DFT results

When As on Sb's site in AlSb in F-43m (with the pure elements as reservoirs) is calculated with rev-vdW-DF2 with HSE06 band edges (remark: not checked against measurements), the defect formation energy at mid-gap is -0.60 eV and the favored charge state for the Fermi level at the gap center is 0.00 e.

We ran HISS on O vacancy close to the Si(001)/HfO2 interface (d = 1.1 Å into a-HfO2 from interface #1, Si(001) (upper face)/HfO2, site CN = 2 (Hf) + 1 (Si)) (remark: one site in one model; shallow levels aren't counted) and found that its equilibrium charge state for any Fermi level position in the Si gap is 0.00 e.

We ran r²SCAN+rVV10 on a single aluminum adatom on the silicon (100)-(2×1) surface with one hydrogen atom bonded to every dimer atom and found that its shortest interatomic distance to Si at the equilibrium adsorption site (lowest in energy) is 2.69 Å, its height above the topmost atom of the clean surface at the most stable adsorption site is -1.17 Å, its Bader charge at the lowest-energy site is 0.59 e and its size of the adatom's Hirshfeld spin moment at its lowest-energy binding site is 0.28 μ_B.

We ran r²SCAN on C trapped at a vacancy of N in TaN in P-6m2 (C next to 6 Ta) and found that its C Bader charge is -1.69 e and its V_Bader(C) is 10.4 Å³.

We ran RPBE//r²SCAN+rVV10 on the etch reaction AgCl(s) + HNMe2(g) → Ag(NMe2)(g) + HCl(g) of AgCl in its bulk form in Fm-3m (remark: only r2SCAN+rVV10 has a lab check's verdict) and found that its overall reaction energy per atom removed is 2.60 eV.

When the gas-phase dissociative ionization e⁻ + SnMe3(SiH3) → SnMe2(SiH3) + CH3⁺ + 2 e⁻ is calculated with CCSD(T)//ωB97X-D3(BJ) (remark: not checked against measurements), the thermochemical threshold at 0 K is 12.73 eV.

When Li2AgIn in F-43m is calculated with r²SCAN+SOC + Boltzmann transport (remark: the same calculation in r2SCAN missed its lab check), the carrier mean free path of the electrons at 295 K, as the ρλ product over the electron-phonon resistivity is 12.3 nm and the current-weighted electron mean free path at 295 K is 12.8 nm.

When N adatom on Ru(0001) precovered with 3.9 CN per nm² (lateral cell area: 1.02 nm²) is calculated with r²SCAN+rVV10//rev-vdW-DF2 (remark: the same calculation in rev-vdW-DF2 missed its lab check on clean surfaces), the ΔE_form (ref. NH3(g) and H2(g)) is 0.09 eV and the shift in adsorption energy vs. the clean surface (positive if weaker) is 0.47 eV.

We ran transition-state theory on rev-vdW-DF2//r²SCAN+rVV10 on the reaction Hf(NMe2)4 → C8H23HfN4* + H* (by C-H scission; Hf(NMe2)4 = tetrakis(dimethylamido)hafnium) at a full inhibitor layer of bis(dimethylamino)dimethylsilane (bound by SiMe2(NMe2)2 → SiC6H17N2* + ½ H2; 0.7 per nm²) on clean Co(0001) surface (in-plane cell area 1.47 nm², pressure of the gas 10 Pa) (remark: not checked against measurements; with estimated vibrations) and found that its lg(k/s⁻¹) for the reaction starting from the adsorbed state, 250 °C is -0.3.

We ran rev-vdW-DF2//r²SCAN+rVV10 on the reaction N-H* + Ru(PhEt)(Et-chd) → N-Ru(Et-chd)(PhEt·H)* (Ru(PhEt)(Et-chd) = (1-ethyl-1,4-cyclohexadiene)(ethylbenzene)ruthenium) at a full inhibitor layer of acetylacetone (enol) (bound by Hacac + NH2* → C5H7O2* + NH3; 3.4 per nm²), less one molecule per cell, on amorphous Si3N4 with 4.3 NH2 and 4.3 NH per 100 Å² of surface (slab cell with a surface area of 1.16 nm²) (remark: not checked against measurements; its edge-sharing tetrahedra may be unusually reactive; one patch of a glass that a learned potential made; the slab has a lower form) and found that its reaction energy from the separated reactants to the adsorbed products is 2.10 eV.

We ran rev-vdW-DF2//r²SCAN+rVV10 on the removal of one surface atom as In(g) on bare InP(110) (1.47 nm² cell) (remark: not checked against measurements; an upper bound) and found that its ΔE_removal at the most favorable site found, with any ligands drawn from the surface is 4.62 eV.

When the (323) twin boundary in C11b WSi2 is calculated with PBEsol + Landauer transport (remark: the same calculation in r2SCAN missed its lab check on pure metals' clean boundaries; sensitive to the cell, as the crystal has few channels), the AR is 14.1 fΩ m², the average reflection probability R is 68.0 % and the Landauer G/A is 0.04825 ×10¹⁵ S/m².

When the reaction P=O + HF → P(F)-OH of one molecule with one P=O bond in borophosphosilicate glass (Si28B6P4O75, B:P:Si = 3:2:14) (attack on P at one representative 1.45 Å double bond whose O is attached to 1 P, with P–O distances of 1.45, 1.54, 1.57 and 1.60 Å around the attacked atom) is calculated with transition-state theory on r²SCAN+rVV10 (remark: not checked against measurements; the glass is a bond-switching model; other bonds change too; the highest of 2 saddles; no tunnelling or back reaction), the log₁₀ A (pre-exponential factor A in s⁻¹, with zero-point correction, 25 °C) is 13.3, the lg k at 400 °C (rate constant k in s⁻¹, reactant molecule already beside the bond) is 8.3, the base-10 logarithm of the per-bond reaction rate in s⁻¹ under equilibrium with the gas phase (p = 1 bar, T = 400 °C) is 3.0, the log₁₀ A (pre-exponential factor A in s⁻¹, with zero-point correction, 400 °C) is 12.5, the lg k at 900 °C (rate constant k in s⁻¹, reactant molecule already beside the bond) is 9.9 and the base-10 logarithm of the per-bond reaction rate in s⁻¹ under equilibrium with the gas phase (p = 1 bar, T = 900 °C) is 4.0.

When an interstitial N atom in ZnO (charge +2, spin 1/2, about Cs symmetry, nucleus: O with 4 Zn at 1.93 to 1.97 Å, 2.71 Å from the atom with the most spin, mean of 2 alike) is calculated with HSE (remark: this charge is never the stable one), the ¹⁷O A_iso is -2.36 MHz, the ¹⁷O dipolar hyperfine coupling T (A∥ = a_iso + 2T) is -1.44 MHz, the N↑ − N↓ in the atom's Voronoi cell is 0.007 electrons and the net p-electron spin within the atom's projector augmented-wave sphere is 0.005 electrons.

We ran DD-PBE0 on substitutional N on the O site in amorphous In-Zn-O (In:Zn = 1:1) (original local environment of the O site: 2 Zn at 1.96 and 2.22 Å, 2 In at 2.09 and 2.14 Å) (remark: a learned potential made the glass; not checked against measurements, and a related check on crystals missed; one site in one model; includes a lasting rearrangement of the glass) and found that its (+/-) level's depth below the conduction band minimum is 0.52 eV and its (+/-) level relative to the valence band maximum is 2.22 eV.

When N on O's site in amorphous In-Ga-Zn oxide (In:Ga:Zn = 4:2:3) (at an O site originally bonded to Ga at 1.83 Å, Zn at 2.03 Å, In at 2.18 Å) is calculated with r²SCAN (remark: a learned potential made the glass; not checked against measurements, and a related check on crystals missed; a single hole may be bound too weakly; one site in one model), the effective two-electron correlation energy (U_eff) is 0.43 eV.

We ran ωB97M-V//r²SCAN+rVV10 on the etch step (*Ge)2(*SiH)GeH + HCl(g) → (*Ge)2(*SiH)GeCl + H2(g) (HCl replacing H) on Si0.5Ge0.5(100)-(2×1), with one H on each dimer atom (1.22 nm² cell) (remark: not checked against measurements; one random arrangement of the alloy) and found that its initial-state adsorption energy E_ads (negative values indicate binding) is -0.21 eV, its reaction energy from the separated reactants to the separated products is -0.62 eV, its ΔE_rxn (separated reactants → adsorbed products, before desorption) is -0.68 eV and its reaction energy of the product desorption step is 0.06 eV.

When Al(N(CH3)2)2 → Al(N(CH3)2) + N(CH3)2 (all species adsorbed, RhAl(110), Al/Rh termination) is calculated with optB88-vdW//rev-vdW-DF2 (remark: the same calculation in rev-vdW-DF2 missed its lab check), the activation barrier relative to the adsorbed reactant is 0.82 eV.

When a pair of neutral Ge atoms in vacuum (lowest electronic state found, relative to the separated-atom limit) is calculated with scalar-relativistic ωB97M-V (remark: not checked against measurements), the interatomic potential at 0.6 Å is 899.7 eV, the interatomic potential at 0.7 Å is 529.5 eV, the interatomic potential at 0.8 Å is 298.4 eV, the interatomic potential at 0.9 Å is 172.0 eV, the interatomic potential at 1 Å is 103.0 eV and the interatomic potential at 1.1 Å is 63.54 eV.

When the gas-phase dissociative electron attachment e⁻ + Ru(C6H6)(cod) → Ru(cod)⁻ + C6H6 (cod: 1,5-cyclooctadiene) is calculated with r²SCAN-D4//ωB97X-D3(BJ) (remark: not checked against measurements), the thermochemical threshold at 0 K is 2.26 eV.

When a Zn atom (bonded to 4 O; 2.49 Å from the defect) at interstitial H (charge +1; as a hydroxyl; nearest metals Zn at 2.3 Å, Zn at 2.4 Å, Zn at 2.5 Å, Zn at 2.8 Å and Zn at 3.2 Å) in amorphous oxide of Ga and Zn in the atomic ratio 1:1 is calculated with r²SCAN (remark: such values missed their lab check; a learned potential made the glass), the zinc-67 quadrupolar coupling C_Q is -7.8 MHz and the EFG tensor asymmetry is 0.43.

When substitutional N at the O site in a-InGaZnO with In:Ga:Zn = 2:2:1 (mean over sites, Fermi level at the conduction band minimum, against ½N2 and ½O2) is calculated with HSE06 (relaxed in HSE06) (remark: a learned potential made the glass; not checked against measurements, and a related check on crystals missed), the E_form, charge state +1 is 5.64 eV, the E_form, charge state 0 is 4.69 eV and the E_form, charge state -1 is 3.86 eV.

We ran r²SCAN on a complex of Hf incorporated on the Si sublattice and an O-site vacancy in alpha-quartz SiO2 in P3221 (μ_tot(q = +1) = 1 μB, μ_tot(q = 0) = 0 μB) (remark: one charge is never the lowest (negative U); this method missed its lab check) and found that its (+/0) level relative to the valence band maximum is 1.79 eV and its (+/0) level's depth below the conduction band minimum is 4.82 eV.

When the gas-phase dissociative electron attachment e⁻ + TeH(NMe2) → Te(NMe2) + H⁻ is calculated with r²SCAN-D4//ωB97X-D3(BJ) (remark: not checked against measurements), the thermochemical threshold at 0 K is 1.73 eV.

When an In-on-Zn antisite in InGaZnO4 in P2/m (ordered-cation model, ground-state structure for each q) is calculated with HSE (remark: not checked against measurements), the lowest principal elastic dipole moment at charge +1 and EF = Ev (positive sign: defect expands the lattice) is 5.5 eV, the median eigenvalue of Pij for q = +1 and EF = Ev (positive = lattice expansion) is 7.8 eV and the highest elastic dipole principal value for the defect with charge +1, Fermi level at the top of the valence band (expansion positive) is 11.8 eV.

When atomic O adsorbed on bare ZrN(100) (coverage 0.73 per nm²) is calculated with rev-vdW-DF2 (remark: the same calculation in r2SCAN+rVV10 missed its lab check; a bond of the surface opens), the binding energy to the surface (negative if bound) is -6.47 eV and the adsorption energy with respect to 1/2 O2(g) is -3.39 eV.

When an inhibitor layer of FC6H4NH2 (bound by FC6H4NH2 → C6H5NF* + ½ H2) on clean W(110) surface (1.48 nm² periodic slab, molecular surface concentration 0.7 nm⁻²) is calculated with r²SCAN+rVV10, the vacuum level relative to the Fermi level, E_vac − EF is 4.45 eV.

We ran B3LYP-D4/C-PCM on the third intermediate in the aqueous cleavage of the Si-N bond of Si(NH2)2F-NHSiH3 (a cluster model of silicon nitride) by HF2⁻ with NH4⁺ (3 further explicit waters, etchant at 1 mol/L, its parts already together, associative path; at this point: adduct) and found that its r(Si–N_leaving) is 1.780 Å.

We ran HSE06-D3//r²SCAN+rVV10 on H2S adsorbed on monolayer WSe2 (freestanding) (0.66 intact molecules per nm²) (remark: not checked against measurements) and found that its binding energy to the surface (negative if bound) is -0.27 eV.

We ran r²SCAN+rVV10 on Zn and Sn co-doped wurtzite AlN (12.5% and 12.5% of cation sites, respectively) (zero pressure, one Al36Zn6Sn6N48 SQS, single-domain state) (remark: not checked against measurements) and found that its elastic stiffness constant C11 is 356 GPa, its elastic stiffness constant C12 is 134 GPa, its elastic stiffness constant C13 is 105 GPa, its elastic stiffness constant C33 is 344 GPa and its elastic stiffness constant C44 is 99 GPa.

We ran r²SCAN+rVV10 on tetragonal (P42/nmc) Hf0.5Zr0.5O2 with Gd on 6.25% of the cation sites, Ga on 6.25% of the cation sites and compensating vacancies on 3.12% of the O sites (stress-free, one quasi-random Hf14Zr14Gd2Ga2O62 cell) (remark: this method missed its lab check) and found that its ⟨ε^S⟩, static relative permittivity is 30.5, its smallest principal value of εr^S (static) is 27.6, its intermediate principal static dielectric constant at constant strain is 28.5 and its largest principal static dielectric constant at fixed strain is 35.3.

We ran LDA on r²SCAN+rVV10 geometries on a free-standing HfO2 slab (parent phase: non-polar orthorhombic Pbcn, orientation: (001), cation layers: 6) (indexed in a 4.9 × 5.7 × 5.2 Å basis, double-sided H2O adsorption, 1 per side per 28 Å² cell) (remark: the same calculation in r2SCAN+rVV10 missed its lab check) and found that its γ_surf (mean of both faces, relative to the crystal and free H2O at 0 K) is 0.65 J m⁻² and its ΔE_ads per H2O vs. the bare slab (exothermic if negative) is -2.125 eV.